At the r2SCAN+rVV10 level, PuSnBr5 in P-1 shows an other spins edge below the valence band top of 0.48 eV and an other spins edge above the conduction band bottom of 1.66 eV.
At the r2SCAN with spin–orbit coupling level, Ga$_{3}$Co$_{8}$Fe$_{4}$Si in R-3m, no. 166 shows an orbital moments (spins along c, Si) of -0.002 μB and an orbital moments (spins along a, Si) of -0.003 μB.
According to r2SCAN+rVV10 with HSE06 band edges, Hg on the Sn site (Hg$_{Sn}$) in wurtzite-stannite SnHgAg$_{2}$Se$_{4}$ (under the most favorable growth conditions for the defect) has a formation energy with Fermi level in mid gap of 1.32 eV.
According to hybrid DFT (HSE06), interstitial Cr in 2H-MoS2 in P63/mmc (remark: further charges may be stable) has a zero phonon line (electron capture at charge +2) of 1.04 eV, a relaxation energy (electron capture at charge +2) of 0.07 eV, an emission peak if radiative (electron capture at charge +2) of 0.97 eV and an emission width at 300 K (electron capture at charge +2) of 0.14 eV.
At the r2SCAN with spin–orbit coupling level, SnSrP in P4/nmm, no. 129 (remark: The undoped crystal's own electrons and holes change the coefficient by 10 μV/K or more up to 10²¹ per cm³ at 300 K, up to 10²¹ at 600 K and up to 10²¹ at 900 K, and the second set's often at heavier doping and lower temperature too. Those values, of which some even have their sign reversed, hang on the overlap, and on giving electrons and holes the same relaxation time. r2SCAN can close a real gap. HSE06 gives these bands no gap) shows a undoped Seebeck coefficient with scattering by density of states (300 K) of -6 μV/K and a undoped Seebeck coefficient with scattering by density of states (600 K) of -8 μV/K.
According to r2SCAN with spin–orbit coupling, MnPt9In2 in P4/mmm has a magnetic anisotropy constant of -0.92 MJ/m³ and a magnetic anisotropy energy of -1.1 meV per magnetic atom.
According to r2SCAN+rVV10 with HSE06 band edges, monolayer BiClTe stacked on monolayer HfS$_{3}$ has an electron barrier from the lower sheet into the upper of 0.092 eV.
Experiment gives PtSe2 (1T, P-3m1) a band gap of 0.62 eV (film, bilayer, scanning tunneling spectroscopy). At the GW (G0W0@r2SCAN) level, platinum diselenide in R-3m, no. 166 shows a calculated band gap of 0.81 eV.
According to r2SCAN with spin–orbit coupling, RhRuCr$_{2}$ in Cm, no. 8 has a magnetic anisotropy constant of 1.23 MJ/m³ and a magnetic anisotropy energy of 0.21 meV per magnetic atom.
According to r2SCAN with spin–orbit coupling, Ba2V(BO3)2 in C2/m has an orbital moments (spins along [0.36 0.12 1], V) of -0.025 μB and an orbital moments (spins along [−0.59 1 −0.04], V) of -0.026 μB.
At the r2SCAN+rVV10 level, Cd$_{2}$HgTe$_{3}$ in Cc, no. 9 shows a rms displacement along one axis at 298 K (Hg) of 0.194 Å, a rms displacement along one axis at 298 K (Cd) of 0.164 Å and a rms displacement along one axis at 298 K (Te) of 0.143 Å.
At the HSE06 with spin–orbit coupling level, CB electrons in silicon dicarbodiimide in Pn-3m, no. 224 shows a Seebeck coefficient at 600 K (doping 1e+18 per cm³) of -770 μV/K, a Seebeck coefficient at 600 K (doping 1e+19 per cm³) of -572 μV/K, a Seebeck coefficient at 600 K (doping 1e+20 per cm³) of -374 μV/K and a Seebeck coefficient at 600 K (doping 1e+21 per cm³) of -181 μV/K.